| Formula | Space group | System | Functional | Result |
|---|---|---|---|---|
| Ti₁₀Ga₆C | No. 162 | tantalum on the titanium site (site 1 of 3), Ta doping level: 3.33% | r2SCAN | DOS within ~0.4 eV of EF 0.822 states/eV per atom |
| Co₃Ni₃Cu | No. 176 | - | mBEEF | DOS within ~0.4 eV of EF 0.897 states/eV per atom; near-EF spin polarization -67.13 %; largest local magnetic moment (spin contribution) 1.945 Bohr magnetons |
| TaW₃S₃Se₅ | No. 1 | vanadium on the tungsten site (next to 1 S and 5 Se), 1/6 substitution | r2SCAN+rVV10 | DOS within ~0.4 eV of EF 0.405 states/eV per atom |
| Ba4SrIn6 | P-6m2 | Ga substituting for In (10-fold site), 1 in 18 | r2SCAN | DOS within ~0.4 eV of EF 0.645 states/eV per atom |
| Pd₃Te₄ | No. 12 | - | HSE06+D3(BJ) | DOS within ~0.4 eV of EF 0.345 states/eV per atom |
| HfTiMo₂N₂ | No. 6 | neutral vacancy on the hafnium sublattice, 24 atoms/cell | r2SCAN | DOS within ~0.4 eV of EF 0.399 states/eV per atom |
| Ta₃Cd₂ | No. 139 | - | LAK | DOS within ~0.4 eV of EF 0.514 states/eV per atom |
| NiSbO2 | C2221 | - | HSE06 | DOS within ~0.4 eV of EF 0.056 states/eV per atom; near-EF spin polarization -89.04 %; largest local magnetic moment (spin contribution) 1.031 Bohr magnetons |